Calculated properties

Crystal; Space group; Case; Method; Result
NiMo2W3; Amm2; (010) surface, 8.1 Å film; PBEsol; surface formation energy 3.41 J/m2
Nb3Ta5C4; Cm; neutral vacant Nb site (Va_Nb) (site 1 of 3), 36-atom cell, from the pure elements; PET-OMat-S (machine-learned potential); formation enthalpy 4.10 eV